Calculated properties

With GGA-PBEsol, we obtain for the FrICl2 (11-20) surface (R-3m) (t_film = 9.5 Å) a theoretical smallest direct gap of 2.223 eV.